Y-substituted polar orthorhombic Hf₀.₅Zr₀.₅O₂ with Y on 6.25% of cation sites and 1.56% of the O sites vacant to compensate it, (111) thin film, in-plane biaxial strain -2%, one Hf₁₅Zr₁₅Y₂O₆₃ quasirandom supercell, homogeneous ferroelectric switching along the Pbcm path in which O²⁻ penetrates the cation planes by HSE06 on r²SCAN+rVV10 geometries (remark: not checked against measurements) => polarization switching barrier 163.1 meV per formula unit
Mg-doped wurtzite ZnO with Mg on 16.7% of cation sites, (0001)-oriented film at +1% biaxial strain, single Zn₄₀Mg₈O₄₈ special quasirandom structure, lowest unconstrained polarization-switching path found for 48 formula units by r2SCAN (remark: not checked against measurements) => polarization switching barrier 55.5 meV per formula unit
polar o-phase of ZrO₂ (Pca2_1) with Ge substituting 3.12% of the cations and 3.12% of the O sites left vacant without charge compensation, zero stress, single Zr₃₁GeO₆₂ SQS, homogeneous polarization switching via the tetragonal phase by PBEsol (remark: not checked against measurements) => polarization switching barrier 32.4 meV per formula unit, energy offset of the reversed-polarization state from the starting state, without dopant migration 23.4 meV per formula unit, c-axis spontaneous polarization, half the polarization change on switching 48.8 μC/cm2
Pca2₁ ZrO₂ with 6.25% Ge on the cation sites, (001) thin film, in-plane biaxial strain -1%, one Zr₃₀Ge₂O₆₄ quasirandom supercell, homogeneous ferroelectric switching along the polar/spacer layer-exchange path by r²SCAN+rVV10 (remark: not checked against measurements) => polarization switching barrier 18.5 meV per formula unit, energy offset of the reversed-polarization state from the starting state, without dopant migration 0.0 meV per formula unit, c-axis spontaneous polarization, half the polarization change on switching 47.0 μC/cm2
polar orthorhombic (Pca21) Hf0.5Zr0.5O2 with Al on 12.5% of the cation sites, Ti on 6.25% of the cation sites and compensating vacancies on 3.12% of the O sites, stress-free, one quasi-random Hf13Zr13Al4Ti2O62 cell, uniform polarization reversal with the polar and spacer layers swapping roles by r2SCAN (remark: not checked against measurements; a more distorted form of the stress-free polar phase is lower) => polarization switching barrier 35.9 meV per formula unit, energy offset of the reversed-polarization state from the starting state, without dopant migration 3.7 meV per formula unit, c-axis spontaneous polarization, half the polarization change on switching 36.6 μC/cm2
wurtzite-phase GaN, (0001)-oriented film at +2% epitaxial strain, biaxial, uniform switching through the hexagonal layered (h-BN-type) phase by HSE06 on r²SCAN+rVV10 geometries (remark: not checked against measurements) => polarization switching barrier 491.6 meV per formula unit
Pca2₁ ZrO₂ with 6.25% Ce on the cation sites, (111)-oriented film at -3% biaxial strain, single Zr₃₀Ce₂O₆₄ special quasirandom structure, lowest unconstrained polarization-switching path found for 32 formula units by r²SCAN+rVV10 (remark: not checked against measurements; the path passes a structure below both polar states) => polarization switching barrier 5.5 meV per formula unit
polar orthorhombic (Pca21) ZrO2 with Sn on 6.25% of the cation sites and uncompensated vacancies on 3.12% of the O sites, stress-free, one quasi-random Zr30Sn2O62 cell, uniform polarization reversal with the polar and spacer layers swapping roles by r2SCAN (remark: not checked against measurements) => polarization switching barrier 52.3 meV per formula unit, energy offset of the reversed-polarization state from the starting state, without dopant migration 41.7 meV per formula unit, c-axis spontaneous polarization, half the polarization change on switching 45.2 μC/cm2
Al-substituted polar orthorhombic HfO₂ with Al on 6.25% of cation sites and 1.56% of the O sites vacant to compensate it, (111) thin film, in-plane biaxial strain -1%, one Hf₃₀Al₂O₆₃ quasirandom supercell, homogeneous ferroelectric switching along the Pbcm path in which O²⁻ penetrates the cation planes by LDA (remark: not checked against measurements) => polarization switching barrier 140.4 meV per formula unit, energy offset of the reversed-polarization state from the starting state, without dopant migration 8.7 meV per formula unit, c-axis spontaneous polarization, half the polarization change on switching 70.6 μC/cm2
Ga-substituted polar orthorhombic Hf₀.₅Zr₀.₅O₂ with Ga on 6.25% of cation sites and 1.56% of the O sites vacant to compensate it, (111) thin film, in-plane biaxial strain -1%, one Hf₁₅Zr₁₅Ga₂O₆₃ quasirandom supercell, homogeneous ferroelectric switching along the polar/spacer layer-exchange path by HSE06 on r²SCAN+rVV10 geometries (remark: not checked against measurements) => polarization switching barrier 28.8 meV per formula unit
wurtzite GaN with Y on 33.3% of the cation sites, (0001) film at +2% biaxial strain, one quasi-random Ga32Y16N48 cell, lowest unconstrained path found for polarization reversal in 48 formula units by r2SCAN (remark: not checked against measurements) => polarization switching barrier 46.8 meV per formula unit
Ca-substituted polar orthorhombic HfO₂ with Ca on 3.12% of cation sites and 1.56% of the O sites vacant to compensate it, (001) thin film, in-plane biaxial strain +1%, one Hf₃₁CaO₆₃ quasirandom supercell, homogeneous ferroelectric switching along the Pbcm path in which O²⁻ penetrates the cation planes by LDA (remark: not checked against measurements) => polarization switching barrier 162.5 meV per formula unit, energy offset of the reversed-polarization state from the starting state, without dopant migration -0.1 meV per formula unit, c-axis spontaneous polarization, half the polarization change on switching 66.4 μC/cm2
polar orthorhombic (Pca21) Hf0.5Zr0.5O2 with Gd on 6.25% of the cation sites and compensating vacancies on 1.56% of the O sites, (111) film at +2% biaxial strain, one quasi-random Hf15Zr15Gd2O63 cell, uniform polarization reversal with oxygen crossing the cation planes, through Pbcm by r²SCAN+rVV10 (remark: not checked against measurements) => polarization switching barrier 155.6 meV per formula unit, energy offset of the reversed-polarization state from the starting state, without dopant migration -1.9 meV per formula unit, c-axis spontaneous polarization, half the polarization change on switching 69.7 μC/cm2, P_s (⊥ film plane) 39.6 μC/cm2
polar orthorhombic (Pca21) Hf0.5Zr0.5O2 with Y on 3.12% of the cation sites, Gd on 3.12% of the cation sites and compensating vacancies on 1.56% of the O sites, stress-free, one quasi-random Hf15Zr15YGdO63 cell, uniform polarization reversal with oxygen crossing the cation planes, through Pbcm by HSE06 on r²SCAN+rVV10 geometries (remark: not checked against measurements) => polarization switching barrier 173.7 meV per formula unit
La-doped wurtzite AlN with La on 8.33% of cation sites, (0001)-oriented film at 0% biaxial strain, single Al₄₄La₄N₄₈ special quasirandom structure, lowest unconstrained polarization-switching path found for 48 formula units by r2SCAN (remark: not checked against measurements) => polarization switching barrier 53.1 meV per formula unit
wurtzite AlN doped with 16.7% In on the cation sites, with the dopants aligned in continuous columns along the c axis, zero stress, Al₄₀In₈N₄₈ supercell, homogeneous polarization switching via the layered hexagonal phase by r2SCAN (remark: not checked against measurements) => polarization switching barrier 338.5 meV per formula unit, energy offset of the reversed-polarization state from the starting state, without dopant migration 0.0 meV per formula unit, c-axis spontaneous polarization, half the polarization change on switching 129.0 μC/cm2